| Crystal | Space group | Method | Result |
|---|---|---|---|
| Al5IrLaNi | Imm2 | DFT-r2SCAN | reflectivity at 450 nm 51 %; reflectivity at 550 nm 54 %; reflectivity at 633 nm 53 %; reflectivity at 650 nm 54 % |
| AcRb3Sb2Se6 | C2/m | r²SCAN+rVV10 | Rb 4p electron count per atom (filled states) 6.0; occupied Rb 4p band centre relative to the VBM -10.80 eV; Ac 6d electron count per atom (filled states) 1.8; Ac 5f electron count per atom (filled states) 0.5; occupied Ac 5f band centre relative to the VBM -2.86 eV; Sb 5s electron count per atom (filled states) 2.0 |
| MnTe4V | P2/m | r²SCAN+rVV10 | total magnetic moment per atom 0.76 μ_B/atom |
| Ni4RhZr | F-43m | DFT-r2SCAN | nearest-neighbour Ni–Ni distance 2.34 Å; shortest Ni–Rh distance 2.78 Å; shortest Zr–Ni distance 2.79 Å |
| Fe2Ge2Ho | I4/mmm | DFT-r2SCAN | Ho 5d electron count per atom (filled states) 2.3; holmium 5d band centre (filled states only, Fermi level at zero) -2.87 eV; Fe 3d electron count per atom (filled states) 6.7; iron 3d band centre (filled states only, Fermi level at zero) -2.77 eV; Ge 4s electron count per atom (filled states) 1.3; germanium 4s band centre (filled states only, Fermi level at zero) -9.47 eV |
| Ag4ZnGa7 | P-3m1 | DFT-r2SCAN | mean Bader effective charge QB of Ag -0.17 e; mean Bader effective charge QB of Zn 0.06 e; mean Bader effective charge QB of Ga 0.09 e |
| Ca3Mg4Zn4 | Immm | DFT-r2SCAN | ħω_p (intraband, unscreened) 4.97 eV; minimum Drude plasma frequency over polarization directions 4.02 eV; energy of the lowest-lying plasmon 10.97 eV; −ε1/ε2 at 633 nm 0.77; solar absorptance at zero transmittance 23 %; light transmittance τv of a 10 nm layer 30 % |
| Ga3Ti2 | Fdd2 | DFT-r2SCAN | avg. Bader vol. (Ti) 11.7 Å3; avg. Bader vol. (Ga) 18.2 Å3 |
| Ba2TbOsO6 | Fm-3m | DFT-r2SCAN | atomic volume 14.8 A^3/atom |
| CaGe3La | Cmcm | DFT-r2SCAN | Ge 4p electron count per atom (filled states) 3.0; germanium 4p band centre (filled states only, Fermi level at zero) -2.93 eV |
| CrMn2Se4 | P1 | DFT-r2SCAN | Cr 3d contribution to N(EF) in states per eV per Cr atom 0.18; Mn 3d contribution to N(EF) in states per eV per Mn atom 0.099; Se 4p contribution to N(EF) in states per eV per Se atom 0.076 |
| MnSi4V | C2/m | r²SCAN+SOC | spin magnetisation 0.11 T |
| NbRuV | P4/nmm | DFT-r2SCAN | Nb 4d electron count per atom (filled states) 4.2; niobium 4d band centre (filled states only, Fermi level at zero) -1.96 eV; V 3d electron count per atom (filled states) 3.9; vanadium 3d band centre (filled states only, Fermi level at zero) -2.42 eV; Ru 4d electron count per atom (filled states) 7.3; ruthenium 4d band centre (filled states only, Fermi level at zero) -3.17 eV |
| α-O3TeTl2 | Pban | DFT-HSE06 | calculated lowest direct bandgap 2.48 eV; calculated Eg (with SOC) 2.39 eV; calculated smallest same-k valence-to-conduction gap with SOC 2.39 eV |
| CoGdO6Te | P-31c | r²SCAN+U | magnitude of CQ(O) 6.14 MHz; highest O NQR frequency 1.66 MHz |
| CaCl5MnRb | C2/c | r²SCAN+U+rVV10 shifted to the HSE06 gap | RI (long-wavelength limit) 1.63; high-frequency dielectric constant ε∞ 2.65; n at 589 nm 1.65; zero-frequency electronic birefringence Δn(0) 0.020; birefringence Δn at 589 nm 0.022; Abbe number (νd) 44 |
| Ag2CdF8Ga | P2/m | DFT-r2SCAN | Ga 4p electron count per atom (filled states) 0.5; occupied Ga 4p band centre relative to the VBM -5.00 eV; F 2p electron count per atom (filled states) 5.7; occupied F 2p band centre relative to the VBM -3.82 eV |
| CuI3RbTl | Cmcm | r²SCAN+rVV10 | energy above hull (E_hull) 51 meV per atom; atomization energy per atom 2.78 eV atom⁻¹; density ρ 5.32 g/cm^3; E_form (SOC) -0.795 eV atom⁻¹ |
| CuGe4Te5 | I4/mmm | r²SCAN+rVV10 | atomic volume 24.7 A^3/atom |
| Ag5Cu | C2/m | DFT-r2SCAN | Vzz(Cu) -0.39 ×10²¹ V/m²; EFG asymmetry parameter η at the Cu site 0.55; magnitude of CQ(Cu) 2.05 MHz; highest Cu NQR frequency 1.08 MHz |
| K3NpSb2Te6 | C2/m | r²SCAN+rVV10 | shortest Sb–Te distance 3.09 Å; shortest Np–Te distance 3.17 Å; shortest K–Te distance 3.46 Å |
| Ir2RhZr3 | Immm | DFT-r2SCAN | reflectivity at 450 nm 48 %; reflectivity at 550 nm 50 %; reflectivity at 633 nm 57 %; reflectivity at 650 nm 57 % |
| LiMoO2(AsO4) | Pna21 | DFT-r2SCAN | magnitude of CQ(Mo) 5.96 MHz; highest Mo NQR frequency 1.67 MHz; Vzz(As) -5.14 ×10²¹ V/m²; EFG asymmetry parameter η at the As site 0.92; magnitude of CQ(As) 38.7 MHz; highest As NQR frequency 21.9 MHz |
| AsTe2 | P-3m1 | r²SCAN+rVV10 | L* 95; CIELAB a* 0.00; b* 1; C* 1 |
| ordered ZnIn0.5Ga1.5 | C2/m | DFT-r2SCAN | resistivity × MFP, worst axis 19.2 ×10⁻¹⁶ Ω m² |
| Br6GeSmTl | P312 | r²SCAN+rVV10 | E_form -1.33 eV atom⁻¹ |
| ScSn | Cmcm | DFT-r2SCAN | absorption cross section per unit volume of a small sphere in water from 400 to 700 nm 13 μm²/μm³; absorption cross section per unit volume of a small sphere in water from 700 to 1350 nm 6.8 μm²/μm³ |
| Ti3RhN | Pm-3m | DFT-r2SCAN | L* 78; CIELAB a* 0.00; b* 4; C* 4 |
| NiPtTa4 | P4/mcc | DFT-r2SCAN | nearest-neighbour Ni–Ni distance 2.51 Å; nearest-neighbour Pt–Pt distance 2.51 Å; shortest Ta–Ni distance 2.62 Å |
| NiO6PdTe | P42nm | DFT-HSE06 | maximum absolute site-projected moment within Ni spheres 1.68 μ_B |
| As2O8Pd3 | P-1 | DFT-r2SCAN | avg. Bader vol. (Pd) 18.4 Å3; avg. Bader vol. (As) 8.2 Å3; avg. Bader vol. (O) 14.2 Å3 |
| Br2Cl4K2Nb | C2/m | r²SCAN+rVV10 | electron mass 7° off the a-axis 1.8 m_0; electron effective mass along the b axis 2.2 m_0; conduction-band effective mass at 7° from the normal to the (001) plane 4.1 m_0 |